Ag2ZnCl4 (I-4) was studied in r²SCAN, where its ΔH_f equals -0.94 eV atom⁻¹.